Computed values

Formula; Case; Theory; Remark; Result
perovskite SrTiO3 with 1 Pb for Sr in 8 formula units; stress-free, space group R3, pseudocubic axes a ≤ b ≤ c; GGA-PBEsol; "the same calculation in r2SCAN+rVV10 missed its lab check; the cell is polar, so this may be a frozen ferroelectric's response; omits the quantum motion that keeps real SrTiO3 non-polar"; "soft-mode frequency along a 54 cm-1; soft-mode frequency along b 54 cm-1; soft-mode frequency along c 54 cm-1; soft-mode share of the ionic permittivity along a 0.22; soft-mode share of the ionic permittivity along b 0.22; soft-mode share of the ionic permittivity along c 0.22"
Ru(tmm)(CO)₃* → Ru(CO)₃* + tmm* on the Ru(101̄5) surface precovered to 8.9 O nm⁻²; 1.69 nm² cell, tmm: trimethylenemethane; r2SCAN+rVV10//rev-vdW-DF2; "the same calculation in rev-vdW-DF2 missed its lab check on clean surfaces' barriers; the layer rearranges into a higher form than its reference, and a lower one may exist; an adsorbed state may be short-lived; the layer has a lower arrangement that the search missed; the search may have missed a lower arrangement of the layer"; activation barrier from the adsorbed reactant 1.18 eV